r2SCAN meta-GGA gives CuAl (space group Cmcm) (remark: metallic, and in good metals electrons carry most of the heat) an electronic heat conductivity λe at 300 K by the Wiedemann–Franz–Lorenz law of 140 W/m·K, a Pugh's ratio B/G of 2.99, a longitudinal sound velocity of 5.72 km/s, a shear sound velocity of 2.75 km/s, an average speed of sound of 3.09 km/s, a Debye temperature of 389 K and an amorphous limit of the lattice thermal conductivity of 1.1 W/m·K.

r2SCAN meta-GGA gives Hf3Si2 (space group P4/mbm) (remark: metallic, and in good metals electrons carry most of the heat) an electronic heat conductivity λe at 300 K by the Wiedemann–Franz–Lorenz law of 21 W/m·K, a Pugh's ratio B/G of 1.42, a longitudinal sound velocity of 5.15 km/s, a shear sound velocity of 3.10 km/s, an average speed of sound of 3.43 km/s, a Debye temperature of 390 K and an amorphous limit of the lattice thermal conductivity of 0.92 W/m·K.